DFT results

BN (F-43m), C on B's site, charge 0, spin 1/2, about C3v symmetry, nucleus: B with 4 N at 1.55 to 1.60 Å, 2.56 Å from the atom with the most spin, mean of 6 alike | r2SCAN on HSE06 geometries (remark: this charge is never the stable one; in a test radical the isotropic part was over 25% off the all-electron value) | isotropic ¹¹B hyperfine coupling a 5.80 MHz | axial ¹¹B hyperfine coupling b (A∥ = a + 2b) 1.17 MHz